{"compound": "In-Ga-Zn oxide (amorphous, 2:1:3 metal atomic ratio)", "system": "Zn atom (bonded to 4 O; 3.06 Å from the defect) at interstitial H (charge -1; as a hydroxyl; nearest metals Zn at 2.4 Å, Ga at 2.4 Å, In at 2.6 Å, In at 2.8 Å and Zn at 3.0 Å)", "method": "HSE06 on r2SCAN geometries", "remark": "such values missed their lab check; a learned potential made the glass; metals trap two of the electrons, and in HSE06 such forms are almost never as stable as charge +1", "quadrupole coupling C_Q of ⁶⁷Zn [MHz]": -17.1}
{"compound": "short-circuited stack of SrO-ended SrRuO3(001) bottom electrode, tetragonal P4mm PbTiO3 (001) film and SrO-ended SrVO3(001) top electrode", "system": "17 cation planes thick, ending in TiO2, cubic perovskite SrRuO3 and cubic perovskite SrVO3 strained to fit the film, abrupt single-domain model, polarized away from the top interface, planes counted from the interface that the polarization points away from", "method": "r2SCAN+rVV10", "remark": "not checked against measurements", "mean cation Bader charge in cation plane 1 [e]": 2.30, "mean cation Bader charge in cation plane 2 [e]": 1.43, "mean cation Bader charge in cation plane 3 [e]": 2.31, "mean cation Bader charge in cation plane 4 [e]": 1.44, "mean cation Bader charge in cation plane 5 [e]": 2.31, "mean cation Bader charge in cation plane 6 [e]": 1.44}
{"compound": "V_Si–H complex near the interface of Si4O5N2 on Si(001)", "system": "distance from interface 1 into the Si: 1.0 Å", "method": "HISS", "remark": "one site in one model; the defect moves or rebonds away from this site; not checked against measurements", "binding energy (positive if bound) relative to a free H atom (charge 0 before and after) [eV]": 3.49, "binding energy (positive if bound) relative to a free H atom (Fermi level at the CBM of Si) [eV]": 3.57}
{"compound": "In-Ga-Zn oxide (amorphous, 1:1:2 metal atomic ratio)", "system": "O atom (bonded to 1 Ga and 2 Zn; 2.71 Å from the defect) at an O vacancy with one H 3.1 Å away (charge -1; as H on metal; the missing O was bonded to 1 In, 1 Ga and 2 Zn; the metals nearest to the vacant site are In at 1.7 Å, In at 2.1 Å, Zn at 2.2 Å, Ga at 2.7 Å and Zn at 3.2 Å)", "method": "LAK on r2SCAN geometries", "remark": "such values missed their lab check; a learned potential made the glass; metals trap two of the electrons, and in HSE06 such forms are almost never as stable as charge +1; includes a lasting rearrangement of the glass", "quadrupole coupling C_Q of ¹⁷O [MHz]": 5.06}
{"compound": "4H-silicon carbide", "system": "substitutional boron on the silicon site neighboring a missing silicon atom, lowest-energy configuration for each charge state", "method": "DD-r2SCAN", "remark": "the spin is unsure; the pair may not be bound; not checked against measurements", "lowest principal value of the elastic dipole (positive if it expands the crystal) (charge -2, Fermi level at the valence band top) [eV]": -9.8, "middle principal value of the elastic dipole (positive if it expands the crystal) (charge -2, Fermi level at the valence band top) [eV]": -4.5, "highest principal value of the elastic dipole (positive if it expands the crystal) (charge -2, Fermi level at the valence band top) [eV]": -0.2}
{"compound": "LN(10-11) slab", "space_group": "R3c, no. 161", "system": "LiNbO3-type structure, 16.9 Å slab, stepped surface, 5.50 × 9.11 Å cell at 94°, one of the two faces, O atom 0.10 Å below the topmost atom", "method": "r²SCAN", "remark": "may depend on the slab's thickness; the slab may have begun to change phase, so it may depend on the thickness", "Bader charge [e]": -1.20, "shortest O-Nb distance [Å]": 1.804}
{"compound": "clean Cu2O(111) surface", "system": "N atom (bonded to 2 C and Hf) of intact adsorbed HfCp(NMe2)3, θ = 0.81 nm⁻²", "method": "r2SCAN+rVV10", "remark": "another termination may be more stable; the surface is metastable, as it has a lower form; partly dissociated, with a bond stretched by over 18%", "bond length N-C [Å]": 1.45, "bond length N-Hf [Å]": 2.05, "height above the adsorbate-free surface's top heavy atom [Å]": 2.9}
{"compound": "monoclinic ZrO2", "space_group": "P21/c", "system": "Al on Zr's site next to La on Zr's site, charge -1, spin 1/2, about C1 symmetry, nucleus: O with 1 Al at 1.88 Å, 1 O at 2.12 Å, 1 Zr at 2.15 Å and 1 La at 2.50 Å, with the most spin", "method": "r2SCAN on HSE06 geometries", "remark": "this charge is never the stable one; in a test radical the isotropic part was over 25% off the all-electron value", "isotropic ¹⁷O hyperfine coupling a [MHz]": -89.5, "axial ¹⁷O hyperfine coupling b (A∥ = a + 2b) [MHz]": -77.7}
{"compound": "V_In–2H complex near the a-Al2O3/bixbyite In2O3(001) interface", "system": "3.7 Å inside the bixbyite In2O3 layer, measured from interface 1", "method": "TASK", "remark": "one site in one model; shallow levels aren't counted", "stable charge with the Fermi level at the VBM of bixbyite In2O3 [e]": 2, "stable charge with the Fermi level at the CBM of bixbyite In2O3 [e]": -1}
{"compound": "the reaction SiH3CH3* → SiH2CH3* + H* on Co/Si-terminated CoSi(100) precovered with 3.4 CH2CHCH2 per nm²", "system": "1.17 nm² cell", "method": "rev-vdW-DF2", "remark": "this method missed its lab check on clean surfaces' barriers; the layer rearranges into a higher form than its reference, and a lower one may exist; the barrier may be too high, as the path starts above the reactants' lowest state", "activation barrier from the adsorbed reactant [eV]": 0.35, "reverse activation barrier from the separately adsorbed products [eV]": 0.37}
{"compound": "amorphous GaF3", "system": "reaction Ga(Me2amd)* + 2 F* → Ga vacancy + GaF2(Me2amd)(g) (Me2amd = N,N'-dimethylacetamidinate) at a top Ga atom (originally bonded to 5 F), A = 1.39 nm² per surface cell", "method": "ωB97M-V//r2SCAN+rVV10", "remark": "not checked against measurements; one site of one small amorphous model", "desorption energy of the etch product [eV]": 3.05}
{"compound": "In-Ga-Zn oxide (amorphous, 1:4:1 metal atomic ratio)", "system": "Ga atom (bonded to 5 O; 3.87 Å from the defect) at an O vacancy holding two H (charge 0; as two H on metals; the missing O was bonded to 1 In, 1 Ga and 2 Zn; nearest metals Zn at 1.9 Å, Zn at 2.0 Å, In at 2.2 Å, Ga at 2.3 Å and Ga at 3.6 Å)", "method": "LAK on r2SCAN geometries", "remark": "such values missed their lab check; a learned potential made the glass; includes a lasting rearrangement of the glass", "quadrupole coupling C_Q of ⁷¹Ga [MHz]": 14.5}
{"compound": "osmium", "space_group": "P6_3/mmc, no. 194", "system": "substitutional iron", "method": "r²SCAN", "remark": "not checked against measurements", "solution energy (against bulk Fe) [eV]": 0.54}
{"compound": "purple gold", "space_group": "Fm-3m, no. 225", "system": "freestanding (100) thin film (t = 1.7 nm), 11 atomic planes, both outermost planes Al, [001] transport at 300 K", "method": "PBEsol + non-self-consistent spin-orbit coupling on rescaled r2SCAN geometries", "remark": "not checked against measurements", "ballistic conductance per width [G₀/nm]": 14.4, "ballistic conductance per cross-sectional area [×10¹⁵ S/m²]": 0.657, "ratio to the bulk's ballistic conductance per area": 0.993, "ratio to the bulk's conductivity (at the same constant relaxation time)": 0.684}
{"compound": "dissociation of adsorbed CH3OH into adsorbed CH3O and H on CO-precovered Ir(111) (3.9 CO per nm²)", "system": "lateral cell area: 1.03 nm²", "method": "RPBE//rev-vdW-DF2", "remark": "the reactant is unbound in this method, so this means little", "activation barrier from the adsorbed reactant [eV]": 0.89}
{"compound": "otherwise clean GaN(10-10), with one Mg atom in the nearest like top site that isn't bonded to the site", "system": "reaction NH3(g) + CH3* → NH2* + CH4(g) (exchange with a surface group; the molecule's H atom bonds to the surface group's C atom, and the rest of the molecule stays on the surface) at a surface Ga atom, a neighbouring N bears H, 1.32 nm² cell", "method": "r2SCAN+rVV10", "remark": "not checked against measurements", "adsorption energy before reaction (negative if bound) [eV]": -1.63, "reaction energy (from the separated reactants to the separated products) [eV]": -0.56, "reaction energy (from the separated reactants to the adsorbed products, before desorption) [eV]": -0.98, "desorption energy of the gaseous product [eV]": 0.42}
{"compound": "Ti2AlC", "space_group": "P6_3/mmc, no. 194", "system": "iridium diffusion via vacancies, on the Al sublattice, in a pair with one Al vacancy", "method": "optB86b-vdW on r2SCAN geometries", "remark": "not checked against measurements; activation energies built on it missed their lab check", "migration barrier (within the (001) plane) [eV]": 0.89, "top of the highest hop in which the guest moves (above the lowest guest-vacancy pair) [eV]": 0.41}
{"compound": "amorphous In-Zn oxide (In:Zn = 1:1)", "system": "H atom (neighbours In at 1.76 Å (which has 3 O), Zn at 2.09 Å (4 O); nearest O at 2.40 and 2.58 Å) at an O vacancy with one H 2.7 Å away (charge 0; as H on metal; the missing O was bonded to 2 In and 1 Zn; the metals nearest to the vacant site are In at 1.7 Å, Zn at 2.1 Å, In at 2.2 Å, In at 3.1 Å and Zn at 3.7 Å)", "method": "LAK on r2SCAN geometries", "remark": "a learned potential made the glass; this form is never the stable one in HSE06", "net s spin on the atom (in its PAW sphere) [electrons]": 0.058}
{"compound": "a 4-atom Fe cluster on bare rutile TiO2(110)", "system": "unreacted with the surface", "method": "GGA-PBEsol", "remark": "the same calculation in r2SCAN+rVV10 missed its lab check; depends on the slab's thickness", "energy of the heaped or upright form less the flat-lying form [eV]": 0.37}
{"compound": "baddeleyite-type hafnia", "system": "substitutional calcium on the hafnium site neighboring substitutional titanium on the hafnium site, charge -1, spin 1/2, about C1 symmetry, nucleus: Ca with 7 O at 2.19 to 2.53 Å, part of the defect, 4.51 Å from the atom with the most spin", "method": "HSE", "remark": "this charge is never the stable one; the isotropic part lacks core polarization", "isotropic ⁴³Ca hyperfine coupling a [MHz]": -3.68, "axial ⁴³Ca hyperfine coupling b (A∥ = a + 2b) [MHz]": -0.88}
{"compound": "amorphous InGaZnO4 with 6.9 OH/nm²", "system": "band of the scissor of CH2 bonded to C and O (3 modes per cell) at the reacting site after the step O-H* + Si(OEt)4 → O-Si(OEt)3* + EtOH, A_cell = 1.2 nm²", "method": "r2SCAN+rVV10", "remark": "such values missed their lab check in r2SCAN+rVV10; one small patch, and a learned potential made the glass; the product may have lower forms", "harmonic wavenumber (intensity-weighted mean) [cm-1]": 1505, "harmonic wavenumber with D in place of H [cm-1]": 1118}
{"compound": "Al(EtCp)Cl2 adsorbed on Al-terminated Ni2Al3(10-11)", "method": "RPBE//rev-vdW-DF2", "remark": "the same calculation in rev-vdW-DF2 missed its lab check on binding energies", "harmonic free energy of adsorption at 10 Pa (200 °C) [eV]": 0.03, "harmonic free energy of adsorption at 10 Pa (300 °C) [eV]": 0.30, "harmonic free energy of adsorption at 10 Pa (400 °C) [eV]": 0.57}
{"compound": "reaction of the F⁻ anion with Ge(OH)3–OGe(OH)3 (model compound for GeO2) that cleaves the Ge–O linkage in water", "system": "1 additional explicit water molecule(s), etchant 1 mol/L, associative pathway", "method": "LC-ωPBE-D3(BJ)/SMD//B3LYP-D4", "remark": "this method missed its lab check; with so few waters the barrier may be far off", "Gibbs energy barrier at 25 °C (largest rise from the reactants or any minimum reached first) [kJ/mol]": 60.5, "log10 of the Eyring rate per bond in s⁻¹ (25 °C, 1 mol/L of etchant)": 2.2}
{"compound": "silicon", "system": "substitutional selenium neighboring an interstitial oxygen atom, charge +1, spin 1/2, about Cs symmetry, nucleus: Si with 3 Si at 2.34 Å and 1 Se at 2.43 Å, 4.22 Å from the atom with the most spin", "method": "DD-PBE0 on HSE06 geometries", "remark": "probably depends on the cell's size", "net spin on the atom (in its Voronoi cell) [electrons]": 0.064}